r2SCAN gives Cu2 Se2 Si1 Te2 Zn1 (space group Fmm2, No. 42) (under uniaxial strain of +1% in the [001] direction) an energy relative to the unstrained cell of 0.373 meV/atom and a uniaxial stress, positive in tension of 0.506 GPa.
LDA gives B1 MgO (under uniaxial strain of +1% in the [111] direction) an energy relative to the unstrained cell of 1.019 meV/atom and a uniaxial stress, positive in tension of 3.507 GPa.
SevenNet-0+D3(BJ) (machine-learned potential) gives BeHg3S2Se2 (space group Fmm2) (-1% biaxial strain in the (001) plane) an energy relative to the unstrained cell of 0.754 meV/atom and a mean in-plane stress, positive in tension of -0.514 GPa.
GFN1-xTB (tight binding) gives wurtzite GaN (space group P6<sub>3</sub>mc, No. 186) (under biaxial strain of -1% in the (10-10) plane) an energy relative to the unstrained cell of 1.653 meV/atom and a mean in-plane stress, positive in tension of -2.072 GPa.
MACE-MPA-0 (machine-learned potential) gives C3 Ge1 Si4 (space group P-43m, No. 215) ((001)-plane biaxial strain: +3%, cell clamped out of plane) an energy relative to the unstrained cell of 24.51 meV/atom and a mean in-plane stress, positive in tension of 9.513 GPa.
PBEsol gives Ca1 Co1 H6 Li1 (space group F-43m, No. 216) (under biaxial strain of -1% in the (110) plane) an energy relative to the unstrained cell of 0.529 meV/atom and a mean in-plane stress, positive in tension of -1.034 GPa.
r2SCAN gives wurtzite-stannite MgCu<sub>2</sub>SiS<sub>4</sub> (under biaxial strain of -2.4% in the (010) plane) an energy relative to the unstrained cell of 9.060 meV/atom and a mean in-plane stress, positive in tension of -3.229 GPa.
PET-OMAD-S (machine-learned potential) predicts that Ir5 Re1 (space group Cmmm, No. 65) ((001)-plane biaxial strain: +3%, cell clamped out of plane) has an energy relative to the unstrained cell of 59.53 meV/atom and a mean in-plane stress, positive in tension of 21.26 GPa.
PET-OMat-S (machine-learned potential) predicts that YInSc2Te2 (space group P4mm) (+0.8% biaxial strain in the (001) plane) has an energy relative to the unstrained cell of 1.111 meV/atom and a mean in-plane stress, positive in tension of 0.792 GPa.
rigid-ion Morse (force field) predicts that 3R-CuAlO<sub>2</sub> (uniaxial [11-20] strain of +1.6%, laterally clamped) has an energy relative to the unstrained cell of 2.166 meV/atom and a uniaxial stress, positive in tension of 4.315 GPa.
GFN1-xTB (tight binding) predicts that Cd1 Ga2 O4 (space group P-42m, No. 111) ((001)-plane biaxial strain: +2.4%, cell clamped out of plane) has an energy relative to the unstrained cell of 6.740 meV/atom and a mean in-plane stress, positive in tension of 2.887 GPa.
rev-vdW-DF2 predicts that 3R-InSe (under biaxial strain of +2.4% in the (0001) plane) has an energy relative to the unstrained cell of 6.746 meV/atom and a mean in-plane stress, positive in tension of 1.530 GPa.